SrAgO2 (space group No. 65)
functional: HSE06
remark: doubtful: it includes the strain energy of another functional's geometry
formation energy: -1.4 eV/atom

SnRe2S5Te (space group No. 156)
functional: HSE06+D3(BJ)
remark: doubtful: it includes the strain energy of another functional's geometry
formation energy: -0.2 eV/atom

FeCo3 (space group No. 59)
functional: PET-OMat-S (machine-learned potential)
formation energy: 0.0 eV/atom

Ag2AuSn (space group No. 123)
functional: MACE-MPA-0 (machine-learned potential)
formation energy: -0.1 eV/atom

Ag6CdGa (space group No. 123)
functional: WC
formation energy: -0.1 eV/atom

BaPbRuGe2 (space group I4mm)
functional: vdW-DF2
formation energy: -0.3 eV/atom

Y6As5S (space group C2/m)
functional: r²SCAN-L
remark: doubtful: it includes the strain energy of another functional's geometry
formation energy: -1.8 eV/atom

CuSbSn (space group No. 166)
functional: SOGGA11
formation energy: 0.0 eV/atom

low-temperature monoclinic barium bismuth oxide (space group No. 14)
functional: PBEsol
formation energy: -1.9 eV/atom

In4PAsSb2 (space group No. 39)
functional: r2SCAN
formation energy: -0.3 eV/atom

Re2SSe3 (space group No. 156)
functional: RPA@r²SCAN
formation energy: -0.2 eV/atom

CoPtO4 (space group No. 109), FM state
functional: r2SCAN
formation energy: -0.9 eV/atom